Within r²SCAN, an In atom (bonded to 5 O; 2.67 Å from the defect) at interstitial H (charge +1; as a hydroxyl; nearest metals Zn at 2.4 Å, In at 2.5 Å, In at 2.7 Å, In at 2.7 Å and Zn at 3.6 Å) in a-InGaZnO₄ at a low density of 5.24 g/cm³ (remark: not checked against measurements; a learned potential made the glass; without the cell's charged background, about 0.2 eV higher per unit of positive charge; with the core hole its sign may differ) is found to have an In 1s XPS binding energy shift (initial-state approximation) referenced to the mean of all In sites in the defect-free film of -0.26 eV and an initial-state In 1s core-level binding energy shift relative to the same atom in the defect-free structure of 0.35 eV.